Within DFT-r2SCAN, Hf₃Ni₃Ge₂Si in P-62m (+3.6% biaxial strain parallel to (10-10)) is found to have a lattice parameter c of 3.912 Å, a theoretical density of 10.60 g/cm3, a ⟨dNN⟩ of 2.515 Å, a smallest first-neighbour distance of nickel of 2.408 Å, a maximum distance from Ni to its first-shell neighbors of 3.117 Å and a strain perpendicular to the (10-10) plane of -3.382 %. Within DFT-HSE06, BaLaPSe in R3m is found to have a conduction-band effective mass of 0.35 mₑ.